## Bi2S2Se in #71
r2SCAN+D4 results
remark: doubtful
harmonic mean of the directional hole effective masses: 0.236 m_e

## Be2Hg2STe3 in #25
GGA-PBEsol results
remark: doubtful: the gap is so narrow that the bands may be inverted
harmonic mean of the directional hole effective masses: 0.095 m_e